r²SCAN run on Fe2Rh5Cu (I4/mmm) finished: Fe 3d orbital occupancy per atom = 6.4, centroid of the occupied Fe 3d PDOS (EF = 0) = -3.55 eV, Rh 4d orbital occupancy per atom = 8.3, centroid of the occupied Rh 4d PDOS (EF = 0) = -2.73 eV, Cu 3d orbital occupancy per atom = 9.7, centroid of the occupied Cu 3d PDOS (EF = 0) = -3.00 eV
r²SCAN run on AuInY2 (P4/mmm) finished: In 5p orbital occupancy per atom = 2.4, centroid of the occupied In 5p PDOS (EF = 0) = -2.06 eV
r²SCAN run on AgLa3Zn8 (R3m) finished: Zn 3d orbital occupancy per atom = 10, centroid of the occupied Zn 3d PDOS (EF = 0) = -7.38 eV
r2SCAN+U run on Lu2O6Pu (Immm) finished: Lu 5d orbital occupancy per atom = 1.1, DOS-weighted average of E − E_VBM over occupied Lu 5d states = -3.35 eV, Lu 4f orbital occupancy per atom = 14, DOS-weighted average of E − E_VBM over occupied Lu 4f states = -2.20 eV, Pu 6d orbital occupancy per atom = 1.4, DOS-weighted average of E − E_VBM over occupied Pu 6d states = -4.11 eV
r²SCAN run on AlAuSr (P4/nmm) finished: Au 5d orbital occupancy per atom = 9.7, centroid of the occupied Au 5d PDOS (EF = 0) = -5.19 eV, Al 3p orbital occupancy per atom = 2.6, centroid of the occupied Al 3p PDOS (EF = 0) = -3.05 eV
r²SCAN run on UMoO6 (uranyl molybdate) (P21/c) finished: U 6d orbital occupancy per atom = 1.6, DOS-weighted average of E − E_VBM over occupied U 6d states = -3.13 eV, U 5f orbital occupancy per atom = 2.6, DOS-weighted average of E − E_VBM over occupied U 5f states = -1.64 eV, Mo 4d orbital occupancy per atom = 3.4, DOS-weighted average of E − E_VBM over occupied Mo 4d states = -3.64 eV
r2SCAN+U+rVV10 run on MnBr2 (manganese dibromide) (R-3m) finished: Mn 3d orbital occupancy per atom = 5.2, DOS-weighted average of E − E_VBM over occupied Mn 3d states = -3.29 eV, Br 4p orbital occupancy per atom = 5.6, DOS-weighted average of E − E_VBM over occupied Br 4p states = -2.26 eV
r²SCAN run on Pd6VZn (P4/mmm) finished: V 3d orbital occupancy per atom = 3.7, centroid of the occupied V 3d PDOS (EF = 0) = -2.21 eV, Pd 4d orbital occupancy per atom = 9.3, centroid of the occupied Pd 4d PDOS (EF = 0) = -2.91 eV, Zn 3d orbital occupancy per atom = 10, centroid of the occupied Zn 3d PDOS (EF = 0) = -6.99 eV
r2SCAN+rVV10 run on BiBr4Tl (C2/c) finished: Br 4p orbital occupancy per atom = 5.4, DOS-weighted average of E − E_VBM over occupied Br 4p states = -1.64 eV
r²SCAN run on AuIrLaSn2 (P4/nmm) finished: La 5d orbital occupancy per atom = 2.1, centroid of the occupied La 5d PDOS (EF = 0) = -2.32 eV, La 4f orbital occupancy per atom = 0.2, centroid of the occupied La 4f PDOS (EF = 0) = -1.64 eV, Ir 5d orbital occupancy per atom = 8.2, centroid of the occupied Ir 5d PDOS (EF = 0) = -2.52 eV
r2SCAN+rVV10 run on BiInPd (Cmcm) finished: Bi 6s orbital occupancy per atom = 1.8, centroid of the occupied Bi 6s PDOS (EF = 0) = -10.68 eV, Bi 6p orbital occupancy per atom = 3.1, centroid of the occupied Bi 6p PDOS (EF = 0) = -2.72 eV
r²SCAN run on EuRu2As2 (I4/mmm) finished: Eu 5d orbital occupancy per atom = 1.6, Eu 4f orbital occupancy per atom = 6.8, centroid of the occupied Eu 4f PDOS (EF = 0) = -0.44 eV, Ru 4d orbital occupancy per atom = 7.4, centroid of the occupied Ru 4d PDOS (EF = 0) = -2.67 eV, As 4s orbital occupancy per atom = 1.5